First-principles data

Compound; Space group; System; measured; Method; Remark; E_surf [J/m^2]
(110)-oriented Ag1 In1 La1 Mg1 surface; F-43m, cubic; 7.7 Å thick; -; GGA-PBEsol; -; 0.89
(11-20)-oriented Bi1 C2 Ge1 Ti4 surface; P-6m2, hexagonal; 4.7 Å thick; -; GGA-PBEsol; -; 2.04
(010)-oriented Mo2 Ta3 W2 surface; P-1, triclinic; 11.9 Å thick; -; HSE06; doubtful: it includes the strain energy of another functional's geometry; 3.60
(100)-oriented F6 Mn1 Na1 Rb2 surface; I4/mmm, tetragonal; 11.7 Å thick; -; GGA-PBEsol; -; 0.38
(110)-oriented Ir1 Ti2 V2 surface; I4/mmm, tetragonal; 8.6 Å thick; -; mBEEF; doubtful: it includes the strain energy of another functional's geometry; 2.36
UMn4P2; P42/mnm; (100) surface, 3.5 Å film; -; PET-OMat-S (machine-learned potential); -; 2.26
(101)-oriented Sn3 Y5 surface; I4/mcm, tetragonal; 10.8 Å thick; -; GGA-PBEsol; -; 1.06
BaInSb; Pnma; (001) surface, 9.9 Å film; -; HSE06; doubtful: it includes the strain energy of another functional's geometry; 0.44
(001)-oriented Ba2 Hf1 O4 surface; I4/mmm, tetragonal; 6.7 Å thick; -; LDA; doubtful: it includes the strain energy of another functional's geometry; 0.80
(100)-oriented Au1 Ca1 Zn3 surface; I4mm, tetragonal; 6.1 Å thick; -; HSE03; doubtful: it includes the strain energy of another functional's geometry; 0.85
(110)-oriented ordered Hf0.5Ti1.5CN surface; P4mm, tetragonal; 4.4 Å thick; -; HISS; doubtful: it includes the strain energy of another functional's geometry; 1.72
(10-10)-oriented body-centered cubic vanadium metal surface; -; 11.1 Å thick; V (bcc, Im-3m): mean surface energy = 2.5 J/m²; r²SCAN; -; 2.93
(11-20)-oriented In1 P1 S1 Zn1 surface; R3m, rhombohedral; 12.0 Å thick; -; r2SCAN+D3(BJ); -; 0.69
(010)-oriented Hf3 In1 Ti2 surface; Cmmm, orthorhombic; 13.2 Å thick; -; HSE06; doubtful: it includes the strain energy of another functional's geometry; 2.18
(10-10)-oriented Sc1 Zn6 Zr2 surface; P6/mmm, hexagonal; 12.8 Å thick; -; GGA-PBEsol; -; 1.84
(10-10)-oriented Fe6 Ge2 P1 surface; P-62m, hexagonal; 5.5 Å thick; -; GGA-PBEsol; -; 2.05